Simulation summary

- ordered Mg0.5Zn0.5Cu2 (F-43m): r2SCAN mean Bader charge (Mg) 1.60 e, mean Bader charge (Cu) -0.41 e, mean Bader charge (Zn) 0.05 e
- AgScSe2 (P212121): r2SCAN mean Bader charge (Ag) 0.36 e, mean Bader charge (Sc) 1.81 e, mean Bader charge (Se) -1.08 e